[DFT (PBEsol)] IrAl (Pm-3m), randomly placed interstitial H atoms, 11.8 per 100 lattice sites (remark: a cell changed shape, which a film might not allow; not fully relaxed): minimum H–H nearest-neighbor distance = 1.66 Å, d_min(H–Al) = 1.85 Å, d_min(H–Ir) = 1.62 Å, minimum Al–Al nearest-neighbor distance = 2.67 Å, d_min(Al–Ir) = 2.39 Å, minimum Ir–Ir nearest-neighbor distance = 2.72 Å
[DFT (PBEsol)] TaN (P-6m2), randomly placed H atoms on N sites, 2.9 per 100 lattice sites, or 6% of the N sites: minimum H–H nearest-neighbor distance = 3.78 Å, d_min(H–N) = 2.44 Å, d_min(H–Ta) = 1.98 Å, minimum N–N nearest-neighbor distance = 2.85 Å, d_min(N–Ta) = 2.18 Å, minimum Ta–Ta nearest-neighbor distance = 2.82 Å